Within revPBE, the point defect Si$_{\mathrm{P}}$ in Li$_{2}$BaMgP$_{2}$O$_{8}$ (space group P$\bar{3}$) (sublattice concentration 1/6) is found to have a net spin moment of the cell of 1 μB and a largest spin moment on one atom of 0.413 μB. Within r2SCAN, the point defect Vac$_{\mathrm{Mn}}$ (q = 0) in Sc$_{2}$MnSe$_{4}$ (space group Fd$\bar{3}$m) (28-atom supercell) is found to have a net spin moment of the cell of 13 μB and a largest spin moment on one atom of 4.294 μB. Within PBE, the point defect Vac$_{\mathrm{P}}$ (q = 0) (site 1 of 4) in Al$_{5}$P$_{4}$As (space group R3m) (30-atom supercell) (remark: doubtful) is found to have a net spin moment of the cell of 0.334 μB and a largest spin moment on one atom of 0.024 μB. Fe substituting for Mo (next to 2 S and 4 Se) in Mo2S3Se (space group Imm2) (1 in 8) was studied in r²SCAN+rVV10, where its net spin moment of the cell equals 2 μB and its largest spin moment on one atom equals 2.418 μB. The point defect Vac$_{\mathrm{Si}}$ (q = 0) (site 1 of 2) in GeSi$_{2}$N$_{4}$ (space group Cc) (28-atom supercell) was studied in PBE, where its net spin moment of the cell equals 4 μB and its largest spin moment on one atom equals 0.583 μB. The point defect Cu$_{\mathrm{Mn}}$ (site 2 of 2) in ZnMnS$_{2}$ (space group P3m1) (25% Cu substitution) was studied in PBEsol, where its net spin moment of the cell equals 14.09 μB and its largest spin moment on one atom equals 4.188 μB. Within r2SCAN, the point defect Ge$_{\mathrm{Al}}$ in zinc-blende AlN (sublattice concentration 1/27) (remark: doubtful) is found to have a net spin moment of the cell of 0.407 μB and a largest spin moment on one atom of 0.010 μB. The point defect Nb$_{\mathrm{Mo}}$ in Na$_{2}$MoO$_{4}$ (space group I4$_{1}$/amd) (sublattice concentration 1/4) was studied in PBE, where its net spin moment of the cell equals 0.999 μB and its largest spin moment on one atom equals 0.179 μB. Within mBJ, the point defect Nb$_{\mathrm{Hf}}$ (site 1 of 2) in Hf$_{3}$ZrO$_{8}$ (space group Amm2) (sublattice concentration 1/6) is found to have a net spin moment of the cell of 1 μB and a largest spin moment on one atom of 0.911 μB. The point defect Vac$_{\mathrm{Mo}}$ (q = 0) in molybdenite (MoS$_{2}$) (space group P6$_{3}$/mmc) (24-atom supercell) was studied in r2SCAN (remark: doubtful), where its net spin moment of the cell equals 1.91 μB and its largest spin moment on one atom equals 0.233 μB. Within PBEsol, a neutral H interstitial in YNbO4 (space group P2/c) (24-atom cell) is found to have a net spin moment of the cell of 1 μB. Within HSE06, the point defect As$_{\mathrm{Se}}$ in MoSeTe (space group P$\bar{6}$m2) (25% As substitution) (remark: doubtful) is found to have a net spin moment of the cell of 0.120 μB and a largest spin moment on one atom of 0.142 μB. Within PBE, the point defect As$_{\mathrm{S}}$ in zinc-blende BeS (space group F$\bar{4}$3m) (3.7% As substitution) is found to have a net spin moment of the cell of 0.998 μB and a largest spin moment on one atom of 0.251 μB. Within r²SCAN+D3(BJ), the point defect Fe$_{\mathrm{Ga}}$ (site 1 of 2) in InGaSe$_{2}$ (space group P3m1) (sublattice concentration 1/8) (remark: doubtful: the moment doesn't fit the electron count, so bands are partly filled on this k-mesh) is found to have a net spin moment of the cell of 4.798 μB and a largest spin moment on one atom of 3.603 μB. The point defect Vac$_{\mathrm{Ge}}$ (q = 0) in HfGeO$_{4}$ (space group C2/c) (24-atom supercell) was studied in PBEsol (remark: doubtful: it relaxed to a cell whose proportions differ from the given one's by over 8%), where its net spin moment of the cell equals 4 μB and its largest spin moment on one atom equals 0.585 μB. Within HSE06+D3(BJ)-ATM, As substituting for Se (site 2 of 4) in Ga2TeSe (space group P3m1) (25% As) (remark: doubtful) is found to have a net spin moment of the cell of 0.125 μB and a largest spin moment on one atom of 0.059 μB. Within PBEsol, the point defect Cu$_{\mathrm{Co}}$ (next to 8 Co and 4 Ta) in TaNbCo$_{6}$ (space group P4/mmm) (16.7% Cu substitution) is found to have a net spin moment of the cell of 0.787 μB and a largest spin moment on one atom of 0.361 μB. Within LDA, the point defect P$_{\mathrm{Se}}$ in Hf$_{3}$S$_{4}$Se$_{2}$ (space group P$\bar{3}$m1) (sublattice concentration 1/8) (remark: doubtful) is found to have a net spin moment of the cell of 0.330 μB and a largest spin moment on one atom of 0.092 μB. The point defect Mo$_{\mathrm{V}}$ in VO (space group R$\bar{3}$m) (sublattice concentration 1/16) was studied in PBE, where its net spin moment of the cell equals 0.901 μB and its largest spin moment on one atom equals 1.804 μB. The point defect Vac$_{\mathrm{La}}$ (q = 0) in tetragonal LaNbO$_{4}$ (24-atom supercell) was studied in WC, where its net spin moment of the cell equals 3 μB and its largest spin moment on one atom equals 0.628 μB. The point defect Vac$_{\mathrm{As}}$ (q = 0) (site 4 of 4) in Ga$_{5}$AlAs$_{6}$ (space group R3) (48-atom supercell) was studied in PBEsol (remark: doubtful), where its net spin moment of the cell equals 0.132 μB and its largest spin moment on one atom equals 0.008 μB. Within LDA, the point defect W$_{\mathrm{Te}}$ (q = 0) in a sheet of WTe$_{2}$ (36-atom supercell) (remark: doubtful: the moment doesn't fit the electron count, so bands are partly filled on this k-mesh) is found to have a net spin moment of the cell of 1.036 μB and a largest spin moment on one atom of 0.502 μB. Zn substituting for Al in InGaAl2N4 (space group P-42m) (25% Zn) was studied in LDA (remark: doubtful: the moment doesn't fit the electron count, so bands are partly filled on this k-mesh), where its net spin moment of the cell equals 0.761 μB and its largest spin moment on one atom equals 0.180 μB. Cd substituting for Ga (3-fold site) in Ga2CS (space group R3m) (1 in 14) was studied in PBE (remark: doubtful: the moment doesn't fit the electron count, so bands are partly filled on this k-mesh), where its net spin moment of the cell equals 0.555 μB and its largest spin moment on one atom equals 0.037 μB.